Simulation summary

crystal, symmetry, case, theory, remark, isotropic component of the ¹⁷⁷Hf hyperfine tensor [MHz], axial part (A∥ − A_iso)/2 of the ¹⁷⁷Hf hyperfine tensor [MHz]
monoclinic hafnium dioxide, P21/c, "(V(O)–Sn(Hf)) defect complex, charge -1, spin 1/2, on the O site with 3 Hf at a mean 2.08 Å, about C1 symmetry, nucleus: Hf with 6 O at 2.03 to 2.19 Å, 3.4 Å from the atom with the most spin", HSE06 hybrid DFT, the isotropic part lacks core polarization, 84.2, 5.79